First-principles data

According to PBEsol+DMFT, IrFeSc2 [P4/mmm, #123] has a maximum dynamically screened moment of a d shell in the paramagnetic state of 0.848 Bohr magnetons, a largest instantaneous d-electron local moment of 1.874 Bohr magnetons and a m*/m_band of 1.748. At the rev-vdW-DF2 level, Bi3CrSe6S2 [C2/m, #12] (remark: doubtful: it relaxed to a cell whose proportions differ from the given one's by over 8%) shows a volume per atom of 25 A^3/atom. At the r2SCAN level, Cu4CaBaO6 [Pmm2, #25] shows a density of 5.351 g/cm3, a nearest-neighbor distance averaged over all atoms of 1.979 Å, an a of 4.027 Å, a lattice parameter b of 10.77 Å, a lattice parameter c of 3.775 Å and a ⟨d⟩ from the Ba site to its 8 NNs of 2.766 Å. At the sX-LDA level, Rb3SiTe3 [C2/m, #12] (constrained to the K3SiTe3 lattice) shows a computed minimum direct band gap of 2.382 eV.